Calculated properties

According to r2SCAN, the (110) surface of Co4Au5 (space group I4/mmm) has a surface energy γ of 1.07 J/m^2.
According to RPBE, the (11-26) surface of ZnPbBiAs (space group R3m) (remark: perhaps lowered by a distortion) has a surface energy γ of 0.13 J/m^2.
According to r2SCAN+rVV10, a (0001)-oriented Gd₂SBr₂ surface (space group R3̄m) has a surface energy γ of 0.12 J/m^2.
At the r2SCAN level, a (010)-oriented alpha'-strontium orthosilicate surface shows a surface energy γ of 0.93 J/m^2.
According to r2SCAN, a (010)-oriented Cd₄Te₃Se surface (space group Pmm2) has a surface energy γ of 0.28 J/m^2.
According to r2SCAN, the (210) surface of Sn3Se4 (space group Pbam) has a surface energy γ of 0.10 J/m^2.
At the r2SCAN level, the (110) surface of B2 YMg (space group Pm-3m) shows a surface energy γ of 1.05 J/m^2.
At the r2SCAN level, the (122) surface of Pd3Au13 (space group Amm2) shows a surface energy γ of 1.11 J/m^2.
According to r2SCAN, a (100)-oriented Zr₄CuSi surface (space group P4/mcc) has a surface energy γ of 1.84 J/m^2.
Experimentally, Co (Fm-3m) has a mean surface energy of 2.282 J/m² (high temperature, near melting point). According to r2SCAN, a (110)-oriented face-centered cubic cobalt surface has a surface energy γ of 2.75 J/m^2.
At the r2SCAN level, the (100) surface of CdBeS2 (space group Pna21) shows a surface energy γ of 0.48 J/m^2.
At the r2SCAN+rVV10 level, the (101) surface of ScAsTe (space group Pnma) shows a surface energy γ of 0.72 J/m^2.
As measured, TiO2 (rutile, P42/mnm) has a mean surface energy of 2.2 J/m² (surface enthalpy). At the r2SCAN level, the (110) surface of rutile TiO2 (space group P42/mnm) shows a surface energy γ of 0.61 J/m^2.
At the r2SCAN level, a (010)-oriented La₄SiO₂ surface (space group Cmcm) shows a surface energy γ of 0.59 J/m^2.
According to r2SCAN+rVV10, a (001)-oriented Sc₅Ga₃ surface (space group I4/mcm) has a surface energy γ of 1.52 J/m^2.
At the r2SCAN level, a (101)-oriented CrCoPt₂ surface (space group P4/mmm) shows a surface energy γ of 2.23 J/m^2.
At the r2SCAN level, a (010)-oriented Ti₂BeB₃ surface (space group Pmm2) shows a surface energy γ of 3.77 J/m^2.
At the r2SCAN+rVV10 level, a (110)-oriented Ir₂SnSb surface (space group Pmc2₁) shows a surface energy γ of 1.59 J/m^2.
At the r2SCAN level, a (130)-oriented Ti₂Ge₃Si surface (space group C222₁) shows a surface energy γ of 1.43 J/m^2.
According to r2SCAN, a (111)-oriented Nb₅Mo₅Si₆ surface (space group Cm) has a surface energy γ of 2.36 J/m^2.
According to r2SCAN, the (211) surface of Ni27ZnSi26 (space group Pm-3m) (no spin) has a surface energy γ of 0.71 J/m^2.
According to r2SCAN, a (131)-oriented Sc₄SiS₂ surface (space group Cmcm) has a surface energy γ of 1.09 J/m^2.
At the r2SCAN+rVV10 level, a (101̄1)-oriented rhombohedral Ir₃Te₈ surface shows a surface energy γ of 0.85 J/m^2.
At the PBEsol level, a (111)-oriented Ti₃SbH surface (space group Pm3̄m) shows a surface energy γ of 1.45 J/m^2.